Calculated properties

Within vdW-DF, thiourea (CH4N2S) [Pnma] (at 6 GPa) is found to have a calculated electronic band gap of 2.96 eV.
Within HISS+SOC, InV3 [Cmcm, orthorhombic] is found to have a calculated electronic band gap of 0.00 eV. When InV3 (phase not stated) is measured, the band gap is 0 eV (a metal, no gap).